Cu3Mg4Rh [P4/mmm, #123]
functional: r2SCAN meta-GGA
formation energy per atom: -0.18 eV/atom

C8H14ClNO [P2_1, #4]
functional: r2SCAN+rVV10
formation energy per atom: -0.31 eV/atom

CeCsS4Si [Pnma, #62]
functional: r2SCAN+rVV10
formation energy per atom: -1.69 eV/atom

CaI5K2Li [Cmc2_1, #36]
functional: r2SCAN+rVV10
formation energy per atom: -1.68 eV/atom

AgO4Y2 [I4/mmm, #139]
functional: r2SCAN meta-GGA
formation energy per atom: -2.70 eV/atom

Fe4Nb4Si7 [I4/mmm, #139]
functional: r2SCAN meta-GGA
formation energy per atom: -0.53 eV/atom

Te8Tl4UY3 [R-3m, #166]
functional: r2SCAN+rVV10
formation energy per atom: -1.14 eV/atom

BiTi2Se6 [C2/m]
functional: r2SCAN+rVV10
formation energy per atom: -0.90 eV/atom

Ba2GaPSi [P2_1/m, #11]
functional: r2SCAN+rVV10
formation energy per atom: -0.78 eV/atom

Pd3Zr5 [Pmmm, #47]
functional: r2SCAN meta-GGA
formation energy per atom: -0.51 eV/atom

AgAu4Ba2In3 [P-4m2, #115]
functional: r2SCAN meta-GGA
formation energy per atom: -0.58 eV/atom

Ag7SbSe6 [R3, #146]
functional: r2SCAN meta-GGA
formation energy per atom: -0.10 eV/atom

HgZnBr4 [I41/a]
functional: r2SCAN+rVV10
formation energy per atom: -0.76 eV/atom

Ba6Cl3P2Rh [C2/m, #12]
functional: r2SCAN+rVV10
formation energy per atom: -1.76 eV/atom

La4LiMn3O12 [P-1, #2]
functional: r2SCAN+U
formation energy per atom: -3.01 eV/atom

K2TlNpBr6 [P21/c]
functional: r2SCAN+rVV10
formation energy per atom: -1.75 eV/atom

F7GaMgNa2 [Imma, #74]
functional: r2SCAN meta-GGA
formation energy per atom: -3.24 eV/atom

Co2O5P [C2/c, #15]
functional: r2SCAN+U
formation energy per atom: -1.83 eV/atom

AgCr2Pd9 [P4/mmm, #123]
functional: r2SCAN meta-GGA
formation energy per atom: -0.12 eV/atom

AsNSr3 [Pnma, #62]
functional: r2SCAN+rVV10
formation energy per atom: -1.14 eV/atom

Al2RhV2 [I4/mmm, #139]
functional: r2SCAN meta-GGA
formation energy per atom: -0.59 eV/atom

K3LiMn2Cl9 [P-3m1]
functional: r2SCAN+U
formation energy per atom: -1.85 eV/atom

VRu2Ir [Imm2]
functional: r2SCAN meta-GGA
formation energy per atom: -0.28 eV/atom

AgRbSe4Y2 [Cmcm, #63]
functional: r2SCAN+rVV10
formation energy per atom: -1.72 eV/atom